Calculated properties

Q: What does PBEsol give for GaMg$_{2}$P$_{4}$V (I-4, #82) (+2% biaxial strain in the (100) plane)?
A: The mean atomic volume is 22.0 Å³/atom.

Task: estimate the LDA result for CdHgSSe (P3m1, #156) (+2% biaxial strain in the (0001) plane, other dimensions held).
Answer: strain-induced change in total energy 8.254 meV atom⁻¹ and half-trace of the in-plane stress tensor (compression negative) 2.528 GPa